C17H10N5O8Se4 (space group P-1) | HSE06+D3(BJ) (remark: doubtful: the cell isn't fully relaxed) | electron effective mass m*: 4.90 m_0
rhombohedral FeBiO3, +2.25% [1-100]/[0001] shear strain | r²SCAN | electron effective mass m*: 4.27 m_0
LaPbPSe (space group R3m) | LAK | electron effective mass m*: 0.67 m_0
SiO2 (space group Cc), (001) biaxial strain, ε = +0.75% | HSE06 | electron effective mass m*: 0.57 m_0; vs experimental value: SiO2 (amorphous): electron mass = 0.5 m_e (film, tunnelling effective mass, thermally grown thin oxide, Fowler-Nordheim tunnelling)
PbSr5S6 (space group P-31m) | HSE06 | electron effective mass m*: 1.00 m_0
yavapaiite-type ZrBaP2O8 | r²SCAN (remark: doubtful) | electron effective mass m*: 1.73 m_0
Ga3In3AsP5 (space group Pm) | r2SCAN+D3(BJ) (remark: doubtful) | electron effective mass m*: 0.30 m_0
gamma-Si3N4 (space group Fd-3m), +0.8% uniaxial strain along [110] | PBEsol | electron effective mass m*: 0.38 m_0; vs experimental value: Si3N4 (amorphous): electron mass = 0.5 m_e (film, approximate value)
cubic double perovskite TaScPb2O6 | r²SCAN | electron effective mass m*: 0.29 m_0
In2Zn3Se6 (space group R3), +0.75% strain applied along the [11-20] axis | r²SCAN | electron effective mass m*: 0.14 m_0
RbScGaF7 (space group Imma) | PBEsol | electron effective mass m*: 0.72 m_0
Ti3Al4O12 (space group R-3) | WC (remark: doubtful) | electron effective mass m*: 1.98 m_0
Ba3MgTa2O9 (space group P-3m1) | AM05 | electron effective mass m*: 0.69 m_0
AlFeRuTa (space group F-43m) | r²SCAN | electron effective mass m*: 0.24 m_0
ordered Sr0.5Ca1.5ZnNAs (space group Pm) | r²SCAN | electron effective mass m*: 0.74 m_0
LaAsS4 (space group I4_1/a) | TASK | electron effective mass m*: 0.58 m_0